DFT results

compound & space group & system & method & remark & result & experimental value \\
\hline
indium mononitride & - & - & HSE06+D4 & - & calculated smallest valence-to-conduction band gap at the same k-point 0.564 eV & band gap = 0.67 eV \\
Ni3PdInBi & P3m1 & - & LAK & doubtful: it includes the strain energy of another functional's geometry & E_f 0.17 eV atom⁻¹ & - \\
rhombohedral C1 Ge1 Si2 & R3m & - & MACE-MPA-0 (machine-learned potential) & doubtful: it relaxed to a cell whose proportions differ from the given one's by over 8% & volume per atom 14.8 A^3/atom & - \\
orthorhombic ordered Sr0.5Ca0.5HfO3 & Cmmm & - & PBE & - & me* 0.53 m_e & - \\
rhombohedral Pd2 Sc1 Sn2 Ta1 & R3m & - & PBEsol & doubtful: it includes the strain energy of another functional's geometry & E_f -0.60 eV atom⁻¹ & - \\
Mg2ZnO3 & P-3m1 & +2.4% biaxial strain in the (0001) plane & r2SCAN & - & me* 0.32 m_e & - \\
monoclinic Ag2 Cu1 I1 S3 Te1 & Cm & - & PBE0 & - & calculated smallest valence-to-conduction band gap at the same k-point 2.150 eV & - \\
rhombohedral Li1 S3 Ta1 & R3c & - & PBE & - & a 6.312 Å; lattice constant c 16.83 Å; volumetric mass density 4.874 g cm⁻³; mean nearest-neighbor separation 2.385 Å & - \\
ScZrCoGe4 & Cmcm & - & PBE & - & largest atomic spin magnetic moment 0.000 μ_B & - \\
rhombohedral Cu3 Sc1 Se3 & R-3 & -1.5% biaxial strain in the (0001) plane & PBE0 & - & calculated band gap 2.32 eV & - \\
WSi & Cmmm & - & PBEsol & - & N(E) within ~0.2 eV of EF 0.578 states/eV per atom; Fermi velocity averaged over the Fermi surface 8.122 10⁵ m/s; G_VRH 85.17 GPa; Hill Young's modulus EH 228.0 GPa & - \\
L10 PdNi & - & - & r2SCAN & - & volume per atom 12.9 A^3/atom & - \\
trigonal C1 Ge1 Pb1 Sn1 & P3m1 & - & MACE-MPA-0 (machine-learned potential) & - & E_f 0.63 eV atom⁻¹ & - \\
rhombohedral Pb1 Tl1 & R-3m & - & SCAN & - & volume per atom 30.0 A^3/atom & - \\
B2 ScRu & Pm-3m & -3.6% uniaxial strain along [001] & MACE-MPA-0 (machine-learned potential) & - & lowest optical phonon frequency at Γ (imaginary shown as negative) 155.5 cm⁻¹ & - \\
wurtzite cadmium monosulfide & - & - & PBE & - & lowest optical phonon frequency at Γ (imaginary shown as negative) 43.47 cm⁻¹ & - \\